First-principles data

Al2NiO4 (No. 141), Cr replacing Al (Cr_Al), 1/8 substitution
functional: TM
electronic DOS in a window of about ±0.4 eV centered on the Fermi energy: 0.400 states/eV per atom
DOS spin polarization near EF: -94.33 %
net spin magnetic moment per cell: 11 Bohr magnetons
maximum spin magnetic moment on a single atom: 2.803 Bohr magnetons

Ga3CoLa3Ge2 (No. 157)
functional: PBEsol
electronic DOS in a window of about ±0.4 eV centered on the Fermi energy: 0.506 states/eV per atom
maximum spin magnetic moment on a single atom: 0.000 Bohr magnetons

Sc2CS (No. 166)
functional: LDA
electronic DOS in a window of about ±0.4 eV centered on the Fermi energy: 0.095 states/eV per atom

Ga2Pd5Ba (No. 71)
functional: SOGGA
electronic DOS in a window of about ±0.4 eV centered on the Fermi energy: 0.321 states/eV per atom

Ti3Sc (No. 194), neutral missing Sc atom (V_Sc), 24 atoms per supercell
functional: HSE06
electronic DOS in a window of about ±0.4 eV centered on the Fermi energy: 0.816 states/eV per atom

Ag8SbAsP (No. 5)
functional: PBEsol
electronic DOS in a window of about ±0.4 eV centered on the Fermi energy: 0.248 states/eV per atom

Cd4SSeTe2 (Pmmm)
functional: PBEsol
electronic DOS in a window of about ±0.4 eV centered on the Fermi energy: 0.333 states/eV per atom

Al2Ni5Ge (No. 12), Cu replacing Al (Cu_Al), 1/8 substitution
functional: PBEsol
remark: doubtful: the average over energy may be far from the value at the Fermi level itself, and can even change the other way
electronic DOS in a window of about ±0.4 eV centered on the Fermi energy: 0.608 states/eV per atom

VNbP (No. 157), W replacing vanadium (W_V), 1/9 substitution
functional: r²SCAN
electronic DOS in a window of about ±0.4 eV centered on the Fermi energy: 0.520 states/eV per atom

Al2Rh6B (No. 225), In replacing Al (In_Al), 1/8 substitution
functional: r²SCAN
electronic DOS in a window of about ±0.4 eV centered on the Fermi energy: 0.708 states/eV per atom

PtMn3N (No. 115), neutral Pt-on-Mn antisite defect (Pt_Mn) (site 2 of 2), 40 atoms per supercell
functional: PBEsol
electronic DOS in a window of about ±0.4 eV centered on the Fermi energy: 0.774 states/eV per atom
DOS spin polarization near EF: -3.25 %
net spin magnetic moment per cell: 2.834 Bohr magnetons
maximum spin magnetic moment on a single atom: 2.638 Bohr magnetons

ZnAg3Y4 (No. 123), Au replacing Zn (Au_Zn), 1/4 substitution
functional: r²SCAN
electronic DOS in a window of about ±0.4 eV centered on the Fermi energy: 0.691 states/eV per atom

W5Nb2C7 (No. 187), N replacing C (N_C) (site 2 of 4), 3.57% N-doped
functional: HSE12s
electronic DOS in a window of about ±0.4 eV centered on the Fermi energy: 0.250 states/eV per atom

PdTe (No. 166)
functional: r2SCAN+rVV10
electronic DOS in a window of about ±0.4 eV centered on the Fermi energy: 0.490 states/eV per atom

LaMg4Ca3 (No. 123), neutral La-on-Mg antisite defect (La_Mg) (next to 4 Ca and 4 La), 32 atoms per supercell
functional: r²SCAN
electronic DOS in a window of about ±0.4 eV centered on the Fermi energy: 0.879 states/eV per atom

YPd3Ga4 (P4/mmm), Si substituting for Ga, 1 in 16
functional: r²SCAN
electronic DOS in a window of about ±0.4 eV centered on the Fermi energy: 0.442 states/eV per atom